Calculated properties

| Compound | System | Functional | Remark | Band position (harmonic approximation) [cm^-1] |
|---|---|---|---|---|
| α-cristobalite SiO2(101) with 4.9 single silanols per nm² | band of the antisymmetric N-C stretch of CH3 bonded to N (mixed with the rock of CH3 bonded to N; the higher in wavenumber of 2 such; one mode per cell) at the reacting site after the step O-HfCl3* + Me2NNH2 → O-HfCl2(NHNMe2)* + HCl (earlier: HfCl4 binds at O-H and loses Cl as HCl), 1.6 nm² cell | r²SCAN+rVV10 | such values missed their lab check in r2SCAN+rVV10; the product may have lower forms | 1216 |